DFT results

compound; case; theory; remark; result
hexagonal BN; C_{N}–Si_{B} pair, at the measured lattice, charge +1, spin 1/2, about Cs symmetry, nucleus: B with 3 N at 1.44 to 1.46 Å, 2.79 Å from the atom with the most spin; r2SCAN on HSE06 geometries; -; "¹¹B quadrupolar coupling constant CQ 3.78 MHz; N↑ − N↓ in the atom's Voronoi cell 0.008 electrons"
amorphous GaZnO_x (Ga/Zn = 5/1); "Ga atom (bonded to 5 O; 3.66 Å from the defect) at an O vacancy (charge 0; the missing O was bonded to 3 Ga; nearest metals Ga at 1.5 Å, Ga at 1.6 Å, Ga at 2.1 Å, Ga at 3.6 Å and Ga at 3.7 Å)"; DFT (r2SCAN); "such values missed their lab check; a learned potential made the glass"; "NQCC C_Q for Ga-71 12.9 MHz; EFG asymmetry parameter η 0.80"